Q: What does r2SCAN+rVV10 give for the reaction C4H9S* → C4H9* + S* at a full inhibitor layer of butanethiol (bound by BuSH + OH* → C4H9S* + H2O; 3.8 per nm²) on disordered RuO2 layer on Ru(0001), with 3.8 OH per nm² (a model of ruthenium's native oxide) (1.57 nm² cell) (remark: its electronic state is in doubt; one patch of a glass that a learned potential made)?
A: The S–C separation at the saddle point for the bond that breaks is 2.47 Å and the lower limit of the transition-state imaginary frequency is 286 cm-1.

Q: What does r2SCAN+rVV10 give for the reaction C2H5S* → C2H5* + S* at a full inhibitor layer of diethyl disulfide (bound by Et2S2 → 2 C2H5S*; 2.5 per nm²) on bare Ru(0001) (1.57 nm² cell)?
A: The S–C separation at the saddle point for the bond that breaks is 2.25 Å, the lower limit of the transition-state imaginary frequency is 270 cm-1 and the zero-point energy change from the reactant state to the transition state is -0.06 eV.

Task: estimate the r2SCAN+rVV10 result for the reaction C2H5S2* → C2H5S* + S* at a full inhibitor layer of 1,2-ethanedithiol (bound by ethanedithiol → C2H5S2* + ½ H2; 6.1 per nm²) on Cu (111), bare (A = 1.48 nm² per cell) (remark: a surface atom is also pulled from its site).
Answer: S–C separation at the saddle point for the bond that breaks 2.34 Å and lower limit of the transition-state imaginary frequency 240 cm-1

Task: estimate the r2SCAN+rVV10 result for the reaction C3H4F3S* → C3H4F3* + S* at a full inhibitor layer of CF3C2H4SH (bound by CF3C2H4SH → C3H4SF3* + ½ H2; 5.9 per nm²) on bare Mo(110) (1.54 nm² cell) (remark: the top and products are at different molecules of the layer).
Answer: S–C separation at the saddle point for the bond that breaks 2.25 Å, lower limit of the transition-state imaginary frequency 333 cm-1 and zero-point energy change from the reactant state to the transition state -0.08 eV